Simulation summary

Na3HF2 (space group Immm), -1.6% uniaxial strain along [001]; r²SCAN; static dielectric constant κ 5.5
Mg2HgZnTeSe3 (space group Pmm2, orthorhombic); r²SCAN; ΔHf -0.91 eV atom⁻¹
wurtzite cadmium oxide, uniaxial strain ε = +2% along [1-100]; HSE; calculated minimum vertical band gap 0.871 eV [experimental value: unstrained CdO (rocksalt, Fm-3m): smallest direct gap 2.35 eV (direct optical gap)]
SrCaBr2 (space group R-3m); GGA-PBEsol; ΔHf -1.49 eV atom⁻¹